Simulation summary

When PbGeP2 in P3m1 (-2.4% biaxial strain in the (0001) plane) is calculated with r²SCAN+D3(BJ), the energy relative to the unstrained cell is 13.60 meV/atom and the mean in-plane stress, positive in tension is -3.371 GPa. When MoAg in P4/mmm is calculated with PBEsol, the energy of formation is 0.46 eV per atom. When Al8P2N3Sb3 in P3m1 is calculated with SCAN (remark: doubtful: it includes the strain energy of another functional's geometry), the energy of formation is -0.38 eV per atom. We ran PBE on K4SbTaO6 in P3 (-1.5% uniaxial strain along [0001]) and found that its lattice constant a is 6.129 Å, its lattice constant c is 6.490 Å, its density is 4.366 g/cm³, its mean distance to the nearest neighbour is 2.199 Å, its shortest distance from K to its first shell of neighbours is 2.534 Å and its longest distance from K to its first shell of neighbours is 3.571 Å. We ran PBEsol on In3GaAl2N6 in P3m1 (-0.75% uniaxial strain along [1-100]) and found that its volume is 13.0 Å³ per atom. When ordered Cd0.5Hg0.5Te in P3m1 is calculated with r²SCAN, the computed smallest direct gap is 0.176 eV. We ran r²SCANh on ScInSiGeO7 in P1 (+1.2% biaxial strain in the (001) plane) and found that its computed smallest direct gap is 4.853 eV. We ran PET-OMat-S (machine-learned potential) on InBP2 in P-4m2 and found that its bulk modulus is 92 GPa. When Fe6CoNi in Amm2 (+1% biaxial strain in the (001) plane) is calculated with PBEsol, the density of states within about 0.2 eV of the Fermi level is 0.988 states/eV per atom, the spin polarisation near the Fermi level is -39.13 %, the largest spin moment on one atom is 2.524 μB and the mean in-plane stress, positive in tension is 3.448 GPa. When Ti3MoS8 in P-6m2 (+2.4% uniaxial strain along [11-20]) is calculated with PBE+D3(BJ), the volume is 18.2 Å³ per atom. When Ni2PtPd in C2/m (-3% biaxial strain in the (001) plane, other dimensions held) is calculated with PBEsol, the mean distance to the nearest neighbour is 2.524 Å, the shortest distance from Pt to its first shell of neighbours is 2.523 Å and the longest distance from Pt to its first shell of neighbours is 2.644 Å. When B1 argentous fluoride (+2.4% uniaxial strain along [001]) is calculated with PBEsol (remark: doubtful), the density of states within about 0.2 eV of the Fermi level is 0.221 states/eV per atom. When ordered Ga0.5Al0.5P0.75As0.25 in Pm (+2.4% uniaxial strain along [100]) is calculated with PBEsol, the mean electron mass is 0.32 electron masses. When BiSbTe in P3m1 (+3% uniaxial strain along [1-100]) is calculated with PET-MAD-S 1.6 (machine-learned potential), the energy relative to the unstrained cell is 2.561 meV/atom and the uniaxial stress, positive in tension is 0.888 GPa. We ran PBEsol on B2NAs in P3m1 and found that its volume is 9.7 Å³ per atom. When SbBN2 in Pmma is calculated with r²SCAN+rVV10 (remark: doubtful: it includes the strain energy of another functional's geometry), the energy of formation is 0.21 eV per atom.